DFT results

Compound; Symmetry; System; Functional; Remark; Work function φ [eV]
Ta2S; -; vanadium dopant on a Ta site (13-fold site) in a sheet, x_V = 25%; GGA-PBEsol; doubtful; 4.46
Au2SbF8; C2/m; two-dimensional crystal, layer count 2; SCAN+rVV10; -; 8.09
Rh6IrFe2(001) slab; C2/m; 12.9 Å thick; r2SCAN+rVV10; -; 5.06
Ti2HfSe; -; (110)-cut slab, thickness t ≈ 10 Å (ordered-cell indices); r²SCAN; -; 3.31
HfTi3Cu2; P4mm; (110) surface, 8.4 Å film; r²SCAN; -; 4.03
Fe2CoPtNi2; P4mm; (110) surface, 3.6 Å film; GGA-PBEsol; -; 4.93
InY5Te4(100) slab; I4/m; 9.6 Å thick; r2SCAN+SOC; -; 3.05
Rh3ZrY2(10-10) slab; P-3m1; 12.2 Å thick; r2SCAN+SOC; -; 2.89
Ti2Zr2Hf3N7(100) slab; C2/m; 9.8 Å thick; HSE; -; 2.60
La2PtPd2; Immm; (010) surface, 13.3 Å film; rev-vdW-DF2; -; 3.64
Pt3La3P2(010) slab; Cmcm; 11.0 Å thick; HSE; -; 3.45
CaCo2Sn2; I4/mmm; (100) surface, 6.3 Å film; r²SCAN; -; 3.78